Calculated properties

ordered MgZn2In0.5Ga1.5O6 in Pm
functional: MACE-MPA-0+D3(BJ) (machine-learned potential)
energy of formation: -1.93 eV per atom

uranium nickel arsenide (UNiAs2) in P4/nmm
functional: r2SCAN meta-GGA
density of states within about 0.4 eV of the Fermi level: 0.860 states/eV per atom
spin polarisation near the Fermi level: -1.00 %
largest spin moment on one atom: 2.027 μB

tungsten cobalt germanide (WCoGe) in P-62m
functional: DFT (PBEsol)
lowest optical phonon at the zone centre (negative if imaginary): 75.76 cm⁻¹

NbWS4 in P1, neutral H interstitial, 36-atom cell, from the pure elements
functional: r²SCAN-L
remark: doubtful: it includes the strain energy of another functional's geometry
defect formation energy: -0.11 eV